DFT results

| crystal | space group | method | result |
|---|---|---|---|
| BaCaNi | P2_1/m | r2SCAN+rVV10 | layer thickness between outermost nuclei 5.23 Å; layer spacing in the crystal 8.20 Å; shortest contact between layers 4.46 Å |
| MoSe2 | P6_3/mmc | r2SCAN+rVV10 | layer thickness between outermost nuclei 3.31 Å; layer strain when freed -0.2 %; layer spacing in the crystal 6.61 Å; shortest contact between layers 3.81 Å |
| Mn3CrS8 | R-3m | r2SCAN+rVV10 | layer thickness between outermost nuclei 2.82 Å; layer spacing in the crystal 5.84 Å; shortest contact between layers 3.58 Å |
| NiRh2F11 | Iba2 | r2SCAN+U+rVV10 | layer thickness between outermost nuclei 5.19 Å; layer spacing in the crystal 5.39 Å; shortest contact between layers 2.69 Å |